First-principles data

DFT-LDA run on ordered Ta0.75Nb0.25Ir2 (P1, No. 1) (remark: doubtful: it includes the strain energy of another functional's geometry) finished: energy of mixing ΔE_mix (reference states: TaIr2 and NbIr2, both in space group C2/m) = 0.230 meV per atom
DFT-LDA run on TaNb3Ir8 (P1) (remark: doubtful: it includes the strain energy of another functional's geometry) finished: energy of mixing ΔE_mix (reference states: TaIr2 and NbIr2, both in space group C2/m) = 0.314 meV per atom